Calculations on the initial uptake of tetrakis(dimethylamido)molybdenum with no inhibitor on bare Mo(110) versus methylated amorphous SiO2 (a model of SiOCH), with 2.8 Si-CH3 and 1.4 OH per nm² (precursor partial pressure 10 Pa) with transition-state theory on optB88-vdW//r2SCAN+rVV10 (no better than guessing on published processes) (remark: r2SCAN+rVV10 missed its lab check on sticking probabilities; first steps on ideal surfaces, not a film's selectivity; one patch of a glass that a learned potential made; the slab may have a lower form; this approach missed its lab check on selectivity; uptake on Mo(110) may be too high) yield a log10 of the uptake rate ratio of Mo(110) to SiOCH at 150 °C of 0.0, a log10 of the uptake rate ratio of Mo(110) to SiOCH at 250 °C of 0.0 and a log10 of the uptake rate ratio of Mo(110) to SiOCH at 350 °C of 0.0.